Simulation summary

hcp Ag (P63/mmc), started as hcp by DFT (PBEsol) → bulk modulus K 117 GPa; vs observed: Ag (Fm-3m): bulk modulus = 100.7 GPa (298 K, isothermal)